Computed values

[DFT-PBE] Ir2PtPdSi4 (Pm): D(E) averaged from about 0.4 eV below to about 0.4 eV above EF = 0.190 states/eV per atom
[DFT-PBEsol] Na2Au (I4/mcm), neutral vacant Au site (Va_Au), 24-atom cell: D(E) averaged from about 0.4 eV below to about 0.4 eV above EF = 0.297 states/eV per atom